First-principles data

Formula	System	Functional	Calculated energy band gap [eV]	expt.
c-BN	3 GPa	revPBE	4.53	BN (cubic, F-43m) at ambient pressure: band gap 6.1 eV (single crystal, indirect, absorption onset, reflectance and transmittance)